a-InGaZnO4 at a low density of 5.24 g/cm³, In atom (neighbours O at 2.02, 2.16, 2.20 and 2.38 Å; nearest metal In at 3.11 Å; 2.03 Å from the defect) with the most spin in its sphere at an O vacancy (charge +1; the missing O was bonded to 3 In and 1 Zn; nearest metals In at 1.6 Å, In at 2.0 Å, In at 2.8 Å, Zn at 2.8 Å and Zn at 3.3 Å)
functional: LAK on r2SCAN geometries
remark: a learned potential made the glass; this form is never the stable one in HSE06
s-orbital spin population in the atom's PAW sphere: 0.065 electrons
p component of the local spin magnetization in the PAW sphere: 0.065 electrons
l = 2 spin population in the atom's PAW augmentation sphere: 0.006 electrons